Simulation summary

- monoclinic Ti₅CsSe₈ (space group C2/m, monoclinic), As-on-Se substitution (site 3 of 4), 1 of 16 replaced: r²SCAN density of states within about 0.4 eV of the Fermi energy 0.624 states/eV per atom
- Zr6RuTe2 (space group P31m), Br substituting for Te, 1 in 6: LDA density of states within about 0.4 eV of the Fermi energy 0.855 states/eV per atom
- Sr2LuWO6 (space group C2/m), neutral O interstitial, 30-atom cell: r²SCAN density of states within about 0.4 eV of the Fermi energy 0.205 states/eV per atom
- tetragonal In₄AuPd₁₅ (space group P4/mmm, tetragonal): r2SCAN+SOC density of states within about 0.4 eV of the Fermi energy 0.760 states/eV per atom